First-principles data

- amorphous In-Ga-Zn oxide (In:Ga:Zn = 2:3:1), In atom (bonded to 5 O; 2.91 Å from the defect) at interstitial H (charge -1; as a hydroxyl; nearest metals Ga at 2.3 Å, Zn at 2.5 Å, Zn at 2.8 Å, Ga at 2.9 Å and In at 2.9 Å): r²SCAN (remark: not checked against measurements; a learned potential made the glass; it may ionize in a larger cell; metals trap two of the electrons, and in HSE06 such forms are almost never as stable as charge +1; without the cell's charged background, about 0.2 eV higher per unit of positive charge; with the core hole its sign may differ) initial-state In 1s binding-energy shift (relative to its element's mean in the defect-free film) -0.53 eV, initial-state In 1s binding-energy shift (relative to the same atom without the defect) -0.17 eV
- zincblende gallium arsenide, Mg substituting for Ga neighboring interstitial Li (Mg_Ga–Li_i), charge 0, atom: As with 3 Ga at 2.45 to 2.46 Å, 1 Li at 2.48 Å and 1 Mg at 2.60 Å, 2.5 Å from the defect: HSE06 ΔSCF on r2SCAN geometries (remark: such values missed their lab check; one k-point can split like atoms by about 0.3 eV) core-level As 3d binding-energy shift (relative to the perfect crystal) -0.26 eV
- Pd_Ru substitutional defect in amorphous Ru50Zr50, arithmetic mean over sites: RPBE on r2SCAN geometries (remark: the same calculation in r2SCAN missed its lab check; a learned potential made the glass; sites were chosen for an easy hop of the host's atom) activation energy of the vacancy hop relative to Ru's own (barrier difference less binding) -0.20 eV
- Mo2C (Pbcn), interstitial In: RPBE on r2SCAN geometries (remark: not checked against measurements) solution energy (against bulk In) 7.87 eV